Simulation summary

[PET-OMat-S (machine-learned potential)] SnCSi₁₄ (P-42m, #111): c44 = 69.51 GPa, Poisson's ratio (Hill) = 0.238, empirically predicted hardness HV = 8.574 GPa, polycrystalline longitudinal sound velocity = 7.710 km/s, transverse elastic wave velocity in the polycrystal = 4.522 km/s, Debye temperature derived from elastic moduli = 553.7 K
[GGA-PBE] ordered InP₀.₂₅As₀.₇₅ (P3m1, #156) (remark: doubtful): c44 = 21.09 GPa, Poisson's ratio (Hill) = 0.300, empirically predicted hardness HV = 3.582 GPa, polycrystalline longitudinal sound velocity = 4.010 km/s, transverse elastic wave velocity in the polycrystal = 2.143 km/s, Debye temperature derived from elastic moduli = 232.7 K
[SevenNet-0 (machine-learned potential)] MoMnTaP₃ (R3, #146): c44 = 89.93 GPa, Poisson's ratio (Hill) = 0.348, polycrystalline longitudinal sound velocity = 5.257 km/s, transverse elastic wave velocity in the polycrystal = 2.539 km/s, Debye temperature derived from elastic moduli = 354.1 K
[MACE-MPA-0+D3(BJ) (machine-learned potential)] AlGa₂ScO₆ (R3, #146): c44 = 84.81 GPa, Poisson's ratio (Hill) = 0.306, polycrystalline longitudinal sound velocity = 7.928 km/s, transverse elastic wave velocity in the polycrystal = 4.191 km/s, Debye temperature derived from elastic moduli = 648.2 K
[SevenNet-0 (machine-learned potential)] SnCdO₃ (R32, #155): c44 = 45.96 GPa, Poisson's ratio (Hill) = 0.360, polycrystalline longitudinal sound velocity = 5.451 km/s, transverse elastic wave velocity in the polycrystal = 2.551 km/s, Debye temperature derived from elastic moduli = 358.9 K [experiment: SnCdO3 (perovskite structure, Pnma): longitudinal speed of sound = 6.33 km/s (polycrystal), transverse speed of sound = 3.38 km/s (polycrystal)]
[GGA-PBEsol] CdHgS2 (P3m1), on the lattice of CdHgSe2: c44 = 15.21 GPa, Poisson's ratio (Hill) = 0.254, polycrystalline longitudinal sound velocity = 3.170 km/s, transverse elastic wave velocity in the polycrystal = 1.820 km/s, Debye temperature derived from elastic moduli = 196.9 K
[MACE-MPA-0 (machine-learned potential)] Al₃Ga₂InN₆ (P31m, #157): c44 = 82.23 GPa, Poisson's ratio (Hill) = 0.257, empirically predicted hardness HV = 14.72 GPa, polycrystalline longitudinal sound velocity = 7.789 km/s, transverse elastic wave velocity in the polycrystal = 4.456 km/s, Debye temperature derived from elastic moduli = 647.2 K
[MACE-MPA-0 (machine-learned potential)] GaIn₃Sb₂As₂ (P3m1, #156): c44 = 17.88 GPa, Poisson's ratio (Hill) = 0.307, empirically predicted hardness HV = 3.001 GPa, polycrystalline longitudinal sound velocity = 3.665 km/s, transverse elastic wave velocity in the polycrystal = 1.934 km/s, Debye temperature derived from elastic moduli = 203.7 K
[PET-MAD-S 1.6 (machine-learned potential)] BeLiAs (P6₃/mmc, #194): c44 = 17.72 GPa, Poisson's ratio (Hill) = 0.227, polycrystalline longitudinal sound velocity = 5.673 km/s, transverse elastic wave velocity in the polycrystal = 3.371 km/s, Debye temperature derived from elastic moduli = 443.2 K
[MACE-MPA-0 (machine-learned potential)] Al₂Co₂Ni (P3m1, #156): c44 = 37.08 GPa
[GGA-PBE] rocksalt HfN: c44 = 114.6 GPa, Poisson's ratio (Hill) = 0.261, polycrystalline longitudinal sound velocity = 5.938 km/s, transverse elastic wave velocity in the polycrystal = 3.377 km/s, Debye temperature derived from elastic moduli = 491.5 K [experiment: C44 = 150 GPa (rock salt), Poisson's ratio = 0.25 (cubic), Debye temperature = 421 K (calorimetric)]
[GGA-PBEsol] B₂NP (P3m1, #156): c44 = 167.3 GPa
[SevenNet-l3i5 (machine-learned potential)] In₂SnGeO₆ (R3, #146): c44 = 40.85 GPa, Poisson's ratio (Hill) = 0.344, polycrystalline longitudinal sound velocity = 5.310 km/s, transverse elastic wave velocity in the polycrystal = 2.591 km/s, Debye temperature derived from elastic moduli = 366.2 K
[GGA-PBEsol] GaCdPtLi (F-43m, #216): c44 = 53.09 GPa, Poisson's ratio (Hill) = 0.391
[SevenNet-0+D3(BJ) (machine-learned potential)] MgCdSe2 (R3m): c44 = 13.83 GPa, Poisson's ratio (Hill) = 0.359, polycrystalline longitudinal sound velocity = 3.924 km/s, transverse elastic wave velocity in the polycrystal = 1.841 km/s, Debye temperature derived from elastic moduli = 205.0 K
[PET-OMat-S (machine-learned potential)] Zn₃PtSe₃Te (P4/mmm, #123): c44 = 24.61 GPa, Poisson's ratio (Hill) = 0.313, polycrystalline longitudinal sound velocity = 3.884 km/s, transverse elastic wave velocity in the polycrystal = 2.026 km/s, Debye temperature derived from elastic moduli = 248.2 K